Within optB88-vdW, cesium-I (-2.4% strain along the [001] axis, no transverse cell relaxation) is found to have a density of states N(E) averaged over approximately EF ± 0.2 eV of 1.304 states/eV per atom and an average Fermi velocity of 5.413 10⁵ m/s.
Within DFT-r2SCAN, a two-dimensional (2D) nanosheet of titanium(III) fluoride (ε_biax = +1% in plane) is found to have an E_vac − E_CBM of 4.80 eV.
Within DFT-r2SCAN, In7P5As2 in C2 (ordered, space group C2, 52% unlike pairs) is found to have a volume per atom of 26.5 Å³/atom.
Within DFT (LDA), Mo3AlC2 in P63/mmc (+2.4% biaxial strain in the (0001) plane) is found to have a density of states N(E) averaged over approximately EF ± 0.4 eV of 0.699 states/eV per atom, a strain energy of 16.03 meV per atom and a ⟨σ∥⟩ (tension positive) of 8.611 GPa.